DFT results

Ru at the Σ9 (221)[1-10] symmetric tilt grain boundary in fcc Cu, substituted for Cu, areal solute concentration 1.3 atoms/nm²
functional: DFT-r2SCAN
remark: the solute's site lies off the boundary plane
min. Ru-Cu interatomic distance, d_min: 2.55 Å
Bader charge of the Ru solute: -0.23 e
solute-induced expansion normal to the boundary (relative to the clean boundary): 0.03 Å